crystal; space group; functional; result
Sr2FeRhO6; P-6m2; DFT (r2SCAN); calculated least direct gap 0.39 eV
HfZr3O8; I-42m, No. 121; hybrid DFT (HSE06); calculated least direct gap 5.88 eV
Ba2SnB2S6; P-3, No. 147; hybrid DFT (HSE06); calculated least direct gap 1.81 eV
PbGaIO6; P312, No. 149; r²SCANh; "calculated least direct gap 3.56 eV; calculated band gap with spin-orbit coupling 3.10 eV; density 6.69 g/cm³; energy above competing phases -39 meV/atom"
KBaFe2O3N; P-1; DFT (r2SCAN); calculated least direct gap 2.07 eV
lutetium oxychloride; P4/nmm, No. 129; hybrid DFT (HSE06); "calculated least direct gap 6.15 eV; density 6.66 g/cm³; energy above competing phases 73 meV/atom"
AlSiCN; P3m1, No. 156; HSEsol; "calculated least direct gap 5.44 eV; density 3.29 g/cm³; energy above competing phases 34 meV/atom"
K2NaAlH5; Cm, No. 8; hybrid DFT (HSE06); calculated least direct gap 0.22 eV